Computed values

A carbon substitutional on nitrogen (C_{N}) in TaSr2N3 (No. 15) (4e site (0, 0.58, 0.25)) was studied in r2SCAN with HSE06 band edges (remark: further charges may be stable), where its zero-phonon energy for electron capture at a centre of charge 0 equals 2.61 eV, its Franck–Condon shift for electron capture at charge 0 equals 0.38 eV, its mean energy of the phonons coupled to electron capture by a center of charge 0 equals 66 meV, its HR factor S, lower limit (e⁻ capture, charge state 0) equals 5.7, its classical electron capture barrier ΔEb (initial charge 0) equals 3.33 eV and its Eem (radiative e⁻ capture, initial charge 0) equals 2.24 eV.
Within r2SCAN with HSE06 band edges, a sulfur vacancy (V_{S}) in BeMgS2 (No. 122) is found to have a ZPL for capture of a valence-band hole (initial charge state +1) of 2.11 eV, a relaxation energy for hole capture in charge state +1 of 1.31 eV, an avg. phonon energy (h⁺ capture at q = +1) of 32 meV, a lower limit on the Huang–Rhys factor for hole capture by a center of charge +1 of 41.0, a classical barrier for nonradiative hole capture in charge state +1 of 0.12 eV and a luminescence band maximum for radiative capture of a hole by the defect with charge +1 of 0.79 eV.